Task: estimate the r2SCAN meta-GGA result for La migration by the vacancy mechanism in NbC (Fm-3m) (on Nb's site, paired with a vacancy of Nb).
Answer: net Bader charge of the La atom in the transition state 1.46 e, local magnetic moment on La in the transition state 0 Bohr magnetons, V_rel (saddle point) 14.3 Å3, nearest lanthanum-carbon distance at the transition state 2.35 Å and nearest lanthanum-niobium distance at the transition state 3.04 Å